DFT results

Crystal  Space group  System  Functional  Remark  Result
GaTaCGe  P3m1  -  DFT-PBEsol  -  density of states within about 0.2 eV of the Fermi level 0.378 states/eV per atom
BaSnO₂Se  P4/mmm  lattice fixed to that of BaSnO₂S  DFT-PBE  doubtful  density of states within about 0.2 eV of the Fermi level 0.096 states/eV per atom
ZrMoS4  P-6m2  +1.6% uniaxial strain along [0001], other dimensions held  PW91  doubtful  density of states within about 0.2 eV of the Fermi level 0.154 states/eV per atom
WTaS2Se2  P-6m2  -  DFT-PBE  -  density of states within about 0.2 eV of the Fermi level 0.437 states/eV per atom
Ba₆AgIn  P6̄m2  external pressure of 1.5 GPa  DFT-PBEsol  -  density of states within about 0.2 eV of the Fermi level 1.333 states/eV per atom
Al2Cu  P-3m1  -1.2% biaxial strain in the (0001) plane  DFT-PBEsol  -  density of states within about 0.2 eV of the Fermi level 0.225 states/eV per atom; mean Fermi velocity 10.79 10⁵ m/s
InCu3O2  R-3m  +1.2% biaxial strain in the (0001) plane  PW91  -  density of states within about 0.2 eV of the Fermi level 0.042 states/eV per atom; energy relative to the unstrained cell 0.761 meV/atom; mean in-plane stress, positive in tension 0.610 GPa
ordered CdS₀.₅Se₀.₅  P4/mmm  external pressure of 2 GPa  DFT (LDA)  doubtful  density of states within about 0.2 eV of the Fermi level 0.147 states/eV per atom
VNbO₄  Cmmm  -  DFT-PBE  -  density of states within about 0.2 eV of the Fermi level 0.560 states/eV per atom; spin polarisation near the Fermi level 84.44 %; largest spin moment on one atom 1.599 μB
Ti2PN  P4/mmm  at 12 GPa  DFT (LDA)  -  density of states within about 0.2 eV of the Fermi level 0.528 states/eV per atom; mean Fermi velocity 5.459 10⁵ m/s
Bi₂RuVO₆  P4/mmm  external pressure of 8 GPa  PBEsol+U+D3(BJ)  doubtful  density of states within about 0.2 eV of the Fermi level 0.414 states/eV per atom; spin polarisation near the Fermi level 63.97 %; largest spin moment on one atom 1.223 μB
La2Ag5Al  R-3m  -  PW91  -  density of states within about 0.2 eV of the Fermi level 0.561 states/eV per atom
ScTe₂Sb₃Se  R3m  biaxial ε_∥ = -3%, (101̄0) plane  DFT-PBE  doubtful  density of states within about 0.2 eV of the Fermi level 0.224 states/eV per atom
MgCrPBr  Pmm2  [010]–[001] shear strain: +3%  DFT-PBEsol  -  density of states within about 0.2 eV of the Fermi level 0.404 states/eV per atom; mean Fermi velocity 2.786 10⁵ m/s; spin polarisation near the Fermi level 100 %; largest spin moment on one atom 3.531 μB; energy relative to the unstrained cell 0.822 meV/atom; shear stress 0.371 GPa
ordered Ti₀.₅Zr₀.₅S₂  P6̄m2  lattice fixed to that of TiMoS₄  PBE+D3(BJ)  doubtful  density of states within about 0.2 eV of the Fermi level 0.187 states/eV per atom
PrLuAgZn  P4mm  lattice fixed to that of PrScAgZn  DFT-r2SCAN  doubtful  density of states within about 0.2 eV of the Fermi level 1.405 states/eV per atom; spin polarisation near the Fermi level 61.26 %; largest spin moment on one atom 2.384 μB